Calculated properties

tetradymite-type Bi2Te2Se (No. 166); r²SCAN+rVV10; combined compliance S11 + S12 (0 K) 13.3 1/TPa; s13(0 K) -7.37 1/TPa; s33(0 K) 39.6 1/TPa
stannite-type Cu2CdGeTe4; r²SCAN+rVV10; combined compliance S11 + S12 (0 K) 16.3 1/TPa; s13(0 K) -10.4 1/TPa; s33(0 K) 27.5 1/TPa
Ni3 Pt1 (No. 139); r2SCAN meta-GGA; combined compliance S11 + S12 (0 K) 3.52 1/TPa; s13(0 K) -1.99 1/TPa; s33(0 K) 5.48 1/TPa
epsilon-Cu3Sn (Pmmn); r2SCAN meta-GGA; s11(0 K) 8.26 1/TPa; s22(0 K) 8.63 1/TPa; s33(0 K) 11.5 1/TPa; s12(0 K) -2.25 1/TPa; s13(0 K) -4.28 1/TPa; s23(0 K) -3.50 1/TPa
InBi (P4/nmm); r²SCAN+rVV10; combined compliance S11 + S12 (0 K) 22.2 1/TPa; s13(0 K) -19.2 1/TPa; s33(0 K) 63.0 1/TPa
Zr2Si (I4/mcm); r2SCAN meta-GGA; combined compliance S11 + S12 (0 K) 3.87 1/TPa; s13(0 K) -1.24 1/TPa; s33(0 K) 4.94 1/TPa
C11b tungsten disilicide; r2SCAN meta-GGA; combined compliance S11 + S12 (0 K) 1.90 1/TPa; s13(0 K) -0.32 1/TPa; s33(0 K) 1.86 1/TPa
LaNiSn2 (Cmcm); r2SCAN meta-GGA; s11(0 K) 11.5 1/TPa; s22(0 K) 13.0 1/TPa; s33(0 K) 9.55 1/TPa; s12(0 K) -5.01 1/TPa; s13(0 K) -0.99 1/TPa; s23(0 K) -4.78 1/TPa
C2 N1 Ti6 (No. 136); r2SCAN meta-GGA; combined compliance S11 + S12 (0 K) 2.38 1/TPa; s13(0 K) -0.61 1/TPa; s33(0 K) 2.78 1/TPa
ordered CdTe0.2S0.8 (No. 119); r²SCAN+rVV10; combined compliance S11 + S12 (0 K) 24.5 1/TPa; s13(0 K) -19.6 1/TPa; s33(0 K) 46.8 1/TPa
T′-lanthanum cuprate; r2SCAN meta-GGA; combined compliance S11 + S12 (0 K) 3.09 1/TPa; s13(0 K) -0.99 1/TPa; s33(0 K) 5.24 1/TPa
MgIn2O4 (P4122); r2SCAN meta-GGA; combined compliance S11 + S12 (0 K) 6.19 1/TPa; s13(0 K) -3.96 1/TPa; s33(0 K) 10.1 1/TPa
Ba1 Si2 Zn2 (No. 139); r2SCAN meta-GGA; combined compliance S11 + S12 (0 K) 8.04 1/TPa; s13(0 K) -2.85 1/TPa; s33(0 K) 10.5 1/TPa
ordered In0.5Al0.5P (No. 115); r2SCAN meta-GGA; combined compliance S11 + S12 (0 K) 8.79 1/TPa; s13(0 K) -4.60 1/TPa; s33(0 K) 13.7 1/TPa
BaTi4O9 (Pmmn); r2SCAN meta-GGA; s11(0 K) 4.77 1/TPa; s22(0 K) 5.63 1/TPa; s33(0 K) 5.42 1/TPa; s12(0 K) -1.85 1/TPa; s13(0 K) -1.46 1/TPa; s23(0 K) -1.24 1/TPa
P1 Rh1 Zr1 (No. 62); r2SCAN meta-GGA; s11(0 K) 4.73 1/TPa; s22(0 K) 4.50 1/TPa; s33(0 K) 3.48 1/TPa; s12(0 K) -1.89 1/TPa; s13(0 K) -0.96 1/TPa; s23(0 K) -1.07 1/TPa